1. MgCd3S4 [P-43m]: r2SCAN with spin-orbit coupling energy separation between the valence-band maximum and the split-off band in r2SCAN 0.052 eV, VBM spin splitting (r2SCAN) 0.000 meV, conduction-band-edge spin splitting calculated with r²SCAN 0.000 meV, linear spin-splitting coefficient at the conduction band minimum (r2SCAN) 0.00 eV Å, Rashba-like share of the spin pattern at the bottom of the conduction band (r2SCAN meta-GGA) 0.00 %
2. chalcopyrite lithium aluminum telluride: r2SCAN with spin-orbit coupling energy separation between the valence-band maximum and the split-off band in r2SCAN 0.852 eV, VBM spin splitting (r2SCAN) 6 meV, linear spin-splitting coefficient at the valence band maximum (r2SCAN) 0.20 eV Å, r2SCAN Rashba fraction of the VBM spin texture 0.00 %, uniaxial share of the spin texture around the valence band maximum, calculated with r2SCAN 50 %
3. monoclinic Ag2CdSiTe2Se2 [C2]: r2SCAN with spin-orbit coupling energy separation between the valence-band maximum and the split-off band in r2SCAN 0.445 eV, VBM spin splitting (r2SCAN) 6 meV, linear spin-splitting coefficient at the valence band maximum (r2SCAN) 0.40 eV Å, r2SCAN Rashba fraction of the VBM spin texture 56 %, uniaxial share of the spin texture around the valence band maximum, calculated with r2SCAN 95 %